First-principles data

r2SCAN+SOC gives N substituting for C in Ni3InC in R-3m (1 in 7) a density of states within about 0.4 eV of the Fermi level of 0.471 states/eV per atom.
LMBJ gives Mg2Zn5O7 in Cm, #8 a theoretical widest gap near the Fermi level of 3.271 eV and a theoretical gap between filled and empty levels of 3.271 eV.
GGA-PBEsol predicts that a neutral Ba-site vacancy in BaPdGa in P6_3/mmc, #194 (24-atom cell, from the pure elements) has a formation energy of 2.88 eV.
r2SCAN+rVV10 predicts that a (110)-oriented TaMn surface in Pm-3m, #221 (6.4 Å film) has a surface energy of 3.28 J/m².